Calculated properties

Formula, Space group, Case, Method, Remark, EA [eV], measured
BaMgBiH, P4/nmm, "(101) surface, 8.4 Å film", HSEsol, -, 3.1, -
ilmenite-type SnZnO3, -, "(11-20) facet, film 10.6 angstroms in thickness", HSE06, -, 5.0, -
HgCd3O4, #31, "(110) facet, film 9.6 angstroms in thickness", PBEsol, -, 5.5, -
Zn4CdMgO6, #12, "(100) facet, film 6.5 angstroms in thickness", PBEsol, -, 4.8, -
InSbO3, -, nanosheet, PBEsol, -, 2.3, -
Ba2NH, P-3m1, "(11-20) surface, 5.8 Å film", LDA, -, 1.6, -
RuLiO3, #62, "(001) facet, film 10.0 angstroms in thickness", HISS, doubtful, 5.7, -
Cs2MnCl6, Fm-3m, "(110) surface, 14.3 Å film", HSE06, -, 5.5, -
AuAgBiSe3, P21/m, "(010) surface, 8.2 Å film", vdW-DF, -, 4.2, -
GaCsCl3, #2, "(010) facet, film 13.3 angstroms in thickness", HISS+SOC, -, 1.4, -
InAgTe2, #33, "(010) facet, film 4.5 angstroms in thickness", r2SCAN+D3(BJ)-ATM, -, 3.6, -
Be2H3BO5, #1, "nanosheet, 1-layer slab", r2SCAN+rVV10, doubtful, 0.6, -
CuScBaTe3, #11, "(110) facet, film 7.6 angstroms in thickness", AM05, -, 2.9, -
AgTeI, #12, "(100) facet, film 10.9 angstroms in thickness", r2SCAN, -, 5.0, -
InBi3Te6, #36, "(010) facet, film 7.6 angstroms in thickness", PBEsol, -, 4.4, -
GaAgOS, #14, "(110) facet, film 9.2 angstroms in thickness", HLE16, -, 4.9, -
ZnTiN2, Pna21, "(010) surface, 13.0 Å film", HSE06, -, 2.1, -
W2S3Te, #12, "nanosheet, number of layers: 3", r2SCAN+SOC, doubtful, 4.5, -
Zn2CdRb2S4, #12, "(010) facet, film 3.9 angstroms in thickness", PBEsol, -, 1.9, -
Mg2SeTe, R3m, "(11-20) surface, 15.3 Å film", PBEsol, -, 3.6, -
In2Al3P4Sb, R3m, "(11-20) surface, 4.1 Å film", sX-LDA, -, 3.8, -
TiHf3S8, #166, "nanosheet, number of layers: 2", r2SCAN+SOC, -, 5.6, -
CdS, R3m, "(11-20) surface, 10.3 Å film", LDA, -, 4.7, CdS (P63mc): electron affinity = 4.5 eV (n-type)
HgTi2Br4, #12, "(010) facet, film 6.9 angstroms in thickness", HISS, -, 3.4, -
ReTl2Cl2Br4, #12, "(110) facet, film 11.5 angstroms in thickness", r2SCAN, not the ground state, 4.7, -
In4GaP4As, Imm2, "(010) surface, 4.1 Å film", HISS, -, 3.6, -
Cd3MgTe4, #8, "(010) facet, film 11.5 angstroms in thickness", SOGGA, -, 3.8, -
Sn2Pt2NbSc, #31, "(100) facet, film 4.4 angstroms in thickness", r2SCAN, -, 4.1, -
Pb2SeTe, #129, "(100) facet, film 8.9 angstroms in thickness", HSE12, -, 3.5, -
Sn3Sc4Y2O2, #139, "(101) facet, film 8.5 angstroms in thickness", HSE06, -, 2.8, -
Ag2TeO3, P21/c, "(001) surface, 10.8 Å film", HSE06, -, 2.8, -
NaAlP2Se6, -, "As substituting for P in a sheet, 12.5% As", PBEsol, -, 4.1, -